Calculated properties

tetragonal Sr-Cu-Ga compound SrCuGa3 (I4mm); r²SCAN; wavelength of the reflectance dip 400 nm; minimum reflectance of the dip 50 %
cubic Mg-Pd-Au-In compound MgPdAuIn (F-43m); r²SCAN; wavelength of the reflectance dip 570 nm; minimum reflectance of the dip 34 %
trigonal La-Pd-Pt-In compound LaPdPtIn (P-3m1); r²SCAN; wavelength of the reflectance dip 530 nm; minimum reflectance of the dip 38 %
tetragonal lanthanum iron germanide LaFeGe3 (I4mm); r²SCAN; wavelength of the reflectance dip 400 nm; minimum reflectance of the dip 48 %
In3Bi (P4/mmm); r2SCAN+rVV10; wavelength of the reflectance dip 580 nm; minimum reflectance of the dip 76 %
cubic gold tin antimonide Au4SnSb3 (Pm-3m); r²SCAN; wavelength of the reflectance dip 690 nm; minimum reflectance of the dip 78 %
orthorhombic lithium americium oxide LiAm2O3 (Immm); r²SCAN; wavelength of the reflectance dip 450 nm; minimum reflectance of the dip 11 %
tetragonal Ba-Zn-In compound BaZn2In2 (I4/mmm); r²SCAN; wavelength of the reflectance dip 520 nm; minimum reflectance of the dip 52 %
hexagonal scandium indium carbide Sc2InC (P63/mmc); r²SCAN; wavelength of the reflectance dip 420 nm; minimum reflectance of the dip 36 %
cubic Zr-Co-Pt-In compound ZrCoPtIn (F-43m); r²SCAN; wavelength of the reflectance dip 650 nm; minimum reflectance of the dip 46 %
tetragonal Mg-Nb-Pd compound Mg2NbPd9 (P4/mmm); r²SCAN; wavelength of the reflectance dip 460 nm; minimum reflectance of the dip 55 %
cubic Na-Hg-Pb compound Na2HgPb (F-43m); r²SCAN; wavelength of the reflectance dip 400 nm; minimum reflectance of the dip 57 %
rhombohedral calcium tantalum selenide CaTa4Se8 (R-3m); r²SCAN; wavelength of the reflectance dip 480 nm; minimum reflectance of the dip 17 %
tetragonal calcium lanthanum telluride CaLa4Te5 (I4/mmm); r2SCAN+rVV10; wavelength of the reflectance dip 510 nm; minimum reflectance of the dip 12 %
tetragonal Mg-Ti-Rh-Zn compound MgTiRhZn (P4mm); r²SCAN; wavelength of the reflectance dip 670 nm; minimum reflectance of the dip 48 %
orthorhombic FeB4; r²SCAN; wavelength of the reflectance dip 670 nm; minimum reflectance of the dip 28 %
tetragonal Fe-Co compound FeCo6 (I4/mmm); r²SCAN; wavelength of the reflectance dip 610 nm; minimum reflectance of the dip 45 %
tetragonal Y-Zn compound Y3Zn2 (P4/mmm); r²SCAN; wavelength of the reflectance dip 400 nm; minimum reflectance of the dip 46 %
Cr2GeC (R-3m); r²SCAN; wavelength of the reflectance dip 530 nm; minimum reflectance of the dip 50 %
L21 InHfRh2; r²SCAN; wavelength of the reflectance dip 540 nm; minimum reflectance of the dip 36 %
Ba3Zn2Ga3 (C2/m); r²SCAN; wavelength of the reflectance dip 440 nm; minimum reflectance of the dip 37 %
orthorhombic La-Ni-Sn compound LaNi4Sn6 (Fmm2); r²SCAN; wavelength of the reflectance dip 500 nm; minimum reflectance of the dip 51 %
hexagonal Mg-Ir-Al compound MgIrAl (P-62m); r²SCAN; wavelength of the reflectance dip 630 nm; minimum reflectance of the dip 59 %
tetragonal La-Ni-Ag compound La2NiAg (P4/mmm); r²SCAN; wavelength of the reflectance dip 420 nm; minimum reflectance of the dip 44 %